Formula; Space group; Theory; Result
Ba4SnTeI2; P2/m, No. 10; r²SCAN+rVV10; "absorptive part of the interband relative permittivity at 3 eV 3.9; absorptive part of the interband relative permittivity at 5 eV 4.5"
Sc5MgZr4; P4/mmm; r2SCAN; enthalpy of formation 0.02 eV per atom